First-principles data

Crystal	Space group	Case	Method	Remark	Result
monoclinic zirconia	P2₁/c, #14	Ag_{Zr}, spin-polarized, total moment 1 μB at charge state +2 and 0 μB at charge state +1, not the lowest-energy structure but a metastable one at charge state +1	r2SCAN meta-GGA	the same atoms are lower as another defect; one charge would lose its carrier to a band; the host itself traps this carrier about as well; this method missed its lab check	double donor level (2+/+) above Ev -0.25 eV; double donor level (2+/+) below Ec 4.41 eV
sinoite (disilicon dinitride oxide)	-	N_{O}–N_{O} pair, ground-state configuration in each charge state	HSE06 hybrid DFT	not checked against measurements	donor level (+/0) above Ev 1.77 eV; pressure coefficient of ε(+1/0) − EV 5 meV/GPa; pressure derivative of the (+1/0) level depth below the conduction-band minimum 52 meV/GPa
MgZnSe2	P-4m2	interstitial O, an ordered alloy	G₀W₀@r²SCAN + r²SCAN+rVV10 relaxation energies	a lower state may be missing; the host's gap may be too narrow; not converged with the cell's size; not checked against measurements	donor level (+/0) above Ev 0.27 eV; transition level (0/2−) above Ev 2.19 eV
single Rh impurity atom in glassy SiOₓ with x = 1.5	-	average of the lowest-energy sites of the cells	DD-PBE0 on r²SCAN geometries	not checked against measurements; the glass is a bond-switching model; charge or spin leaves the guest in some cells	double donor level (2+/+) above Ev 0.72 eV